Calculated properties

rhombohedral As3Se4 [R-3m, no. 166] by r2SCAN+D4 -> magnetization M 0.00 μB/atom
rhombohedral PdRb6Ge2 [R-3m, no. 166] by DFT-PBEsol -> heat of formation 0.03 eV per atom
(11-2) monoclinic BaSnAs2O8 surface [C2/m, no. 12] by DFT (r2SCAN) -> ionisation energy 7.52 eV
Na3InF6 [P21/c] by r2SCAN+rVV10 -> average volume per atom 13.0 Å3/atom
Cd2Ge2SbP3 [C2] by r2SCAN+rVV10 -> shear elastic modulus 33 GPa, Young's modulus (Y) 85 GPa
Ba2Ni2Si [R-3m] by r2SCAN+rVV10 -> calculated density 5.24 g/cc, cohesive energy of the solid 4.15 eV per atom
monoclinic V4CaO6 [P21/m, no. 11] by r2SCAN+U -> calculated density 4.90 g/cc, energy relative to the most stable decomposition products 17 meV/atom
monoclinic OsIn7As8S32 [C2, no. 5] by DFT (r2SCAN) -> shear elastic modulus 10 GPa, Young's modulus (Y) 26 GPa
(111) cubic Rh2HfSc surface [Fm-3m, no. 225] by DFT (r2SCAN) -> work function φ 3.30 eV
LiNiNbO4 [P4322] by r2SCAN+U -> calculated density 4.78 g/cc, energy relative to the most stable decomposition products 44 meV/atom
orthorhombic FeAsO4 [Pnma, no. 62] by r2SCAN+U -> magnetization M 0.00 μB/atom
(101) tetragonal Ni2CaSiP surface [P4/nmm, no. 129], no spin by DFT (r2SCAN) -> surface formation energy 1.40 J/m2
monoclinic SnHgCu2Te3Se [Cm, no. 8] by r2SCAN+rVV10 -> calculated density 6.66 g/cc, energy relative to the most stable decomposition products 16 meV/atom, cohesive energy of the solid 3.03 eV per atom
filled Ti2Ni-type Cu2Zr4O by r2SCAN+rVV10 -> magnetization M 0.17 μB/atom
Ti3WC4 [I4/mmm] by DFT (r2SCAN) -> B_0 301 GPa
(100) tetragonal Pt5Fe4 surface [I4/mmm, no. 139] by DFT (r2SCAN) -> work function φ 4.63 eV